Computed values

When the (010) surface of HfAu5 (space group Cmmm) (18.1 Å film) is calculated with vdW-DF-C09, the work function Φ is 4.65 eV.
When a 2D form of trigonal hafnium molybdate (HfMo2O8) (space group P-3m1, #164) (1 layer) is calculated with LAK, the me* is 0.73 m_0.
We ran HSE on Mg substituting for Ti in Ti2Mo2Ru (space group I4/mmm) (1 in 10) and found that its N(E) within ~0.4 eV of EF is 0.497 states/eV per atom.
We ran GGA-PBEsol on a slab cut parallel to the (001) plane of GaRuO4 (about 8 Å thick ({101} on the underlying tetragonal axes), with S for the outermost O) and found that its average nearest-neighbour interatomic distance is 1.953 angstrom, its distance between the outermost atomic planes is 8.040 angstrom and its distance from a substituted site to the nearest host atom in the film is 2.202 angstrom.
We ran HISS on the (110) surface of Al2SiTe (space group I-42d) (6.3 Å film) and found that its conduction band minimum below the vacuum level is 4.91 eV.
When chlorine substituting for tellurium in tetragonal HgMgTe2 (space group I-42d, #122) (1 in 20) is calculated with vdW-DF3-opt1, the calculated widest DOS gap near the Fermi level EF is 0.751 eV and the calculated occupied-unoccupied gap is 0.000 eV.
We ran GGA-PBEsol on Hf3Ti3In2 (space group Pmm2) and found that its V/N is 19.4 Å^3/atom.
When RhSeSO8 (space group Cm) is calculated with r2SCAN-L (remark: doubtful: it includes the strain energy of another functional's geometry), the energy of mixing ΔE_mix (reference states: RhS2O8 and RhSe2O8, both in space group C2/m) is 2.427 meV/atom.
We ran r²SCAN on Si substituting for V in D022 VAl3 (space group I4/mmm) (1 in 9) and found that its N(E) within ~0.4 eV of EF is 0.396 states/eV per atom.
We ran optB86b-vdW on Pd2AsTe (space group P-6m2) and found that its N(E) within ~0.2 eV of EF is 0.532 states/eV per atom.
We ran BEEF-vdW on scandium substituting for yttrium (next to 12 Cu, 1 Ga and 3 Y) in monoclinic GaCu8Y3 (space group Cm, #8) (1 in 9) (remark: doubtful: it includes the strain energy of another functional's geometry) and found that its energy of substitution is 0.07 eV.
We ran HSE on orthorhombic CuBSe2 (space group Pna21, #33) and found that its enthalpy of formation is -0.25 eV/atom.
We ran mBEEF on cubic Rh3Ti (space group Pm-3m, #221) and found that its N(E) within ~0.4 eV of EF is 0.809 states/eV per atom.
When tetragonal Ag4YLa5 (110) (space group P4/mmm, #123) (10.6 Å film) is calculated with optB88-vdW (remark: doubtful: it includes the strain energy of another functional's geometry), the surface energy per unit area is 0.91 J/m².
When monoclinic MnBiSe3 (010) (space group P21/m, #11) (12.7 Å film) is calculated with r²SCAN (remark: doubtful: it includes the strain energy of another functional's geometry), the surface energy per unit area is 0.29 J/m².
When triclinic Si7C4Ge3 (space group P1, #1) is calculated with r2SCAN+SOC, the N(E) within ~0.4 eV of EF is 0.085 states/eV per atom.